Q: What does DFT (r2SCAN) give for a neutral Ag vacancy (V_Ag) in Ag2 Cu1 Fr1 Se2 (C2/m) (periodic cell with 24 atoms)?
A: The average nearest-neighbor outward relaxation at the defect site is -0.036 Å and the maximum atomic displacement in the host lattice is 0.133 Å.

Q: What does DFT (r2SCAN) give for a neutral Zr vacancy (site 1 of 2) in Zr4NbC5 (R-3m) (30-atom cell)?
A: The average nearest-neighbor outward relaxation at the defect site is 0.129 Å and the maximum atomic displacement in the host lattice is 0.140 Å.

Task: estimate the DFT (r2SCAN) result for a neutral Mg vacancy (V_Mg) in Al3 Mg2 Rh1 (P6₃/mmc) (periodic cell with 36 atoms).
Answer: average nearest-neighbor outward relaxation at the defect site -0.003 Å and maximum atomic displacement in the host lattice 0.148 Å

Task: estimate the DFT (r2SCAN) result for a neutral Ga-on-P antisite defect (Ga_P) (next to 1 Ga and 3 In) in ordered In₀.₅Ga₀.₅P (P3m1) (periodic cell with 36 atoms).
Answer: average nearest-neighbor outward relaxation at the defect site 0.047 Å and maximum atomic displacement in the host lattice 0.140 Å

Task: estimate the DFT (r2SCAN) result for a neutral Ti-on-Ni antisite defect (Ti_Ni) in Ni4 Si4 Ti3 (C2/m) (periodic cell with 33 atoms).
Answer: average nearest-neighbor outward relaxation at the defect site 0.052 Å and maximum atomic displacement in the host lattice 0.209 Å

Q: What does DFT (r2SCAN) give for a neutral Zr-on-Ba antisite in Ba2LaZrO6 (C2/m) (30-atom cell)?
A: The average nearest-neighbor outward relaxation at the defect site is -0.593 Å and the maximum atomic displacement in the host lattice is 1.122 Å.

Q: What does DFT (r2SCAN) give for a neutral Sr vacancy (V_Sr) (16-fold site) in Pd8 Pt1 Sr3 (C2/m) (periodic cell with 36 atoms)?
A: The average nearest-neighbor outward relaxation at the defect site is -0.052 Å and the maximum atomic displacement in the host lattice is 0.328 Å.

Q: What does DFT (r2SCAN) give for a neutral Pb vacancy (V_Pb) in Cd1 Pb2 S3 (Immm) (periodic cell with 30 atoms)?
A: The average nearest-neighbor outward relaxation at the defect site is 0.120 Å and the maximum atomic displacement in the host lattice is 0.282 Å.

Q: What does DFT (r2SCAN) give for a neutral Na vacancy in Na2AgCl3 (I4/mmm) (30-atom cell)?
A: The average nearest-neighbor outward relaxation at the defect site is 0.125 Å and the maximum atomic displacement in the host lattice is 0.302 Å.

Task: estimate the DFT (r2SCAN) result for a neutral Cu vacancy in SrRuCuO5 (C2/c) (32-atom cell).
Answer: average nearest-neighbor outward relaxation at the defect site 0.075 Å and maximum atomic displacement in the host lattice 0.424 Å

Q: What does hybrid DFT (HSE06) give for a neutral Se vacancy (V_Se) in Fe1 Na2 Se2 (Ibam) (periodic cell with 30 atoms) (remark: not the ground state)?
A: The average nearest-neighbor outward relaxation at the defect site is 0.195 Å and the maximum atomic displacement in the host lattice is 0.712 Å.

Q: What does DFT (r2SCAN) give for a neutral Zn vacancy (V_Zn) (site 2 of 3) in Mg1 O7 Zn6 (Imm2) (periodic cell with 28 atoms)?
A: The average nearest-neighbor outward relaxation at the defect site is 0.199 Å and the maximum atomic displacement in the host lattice is 0.228 Å.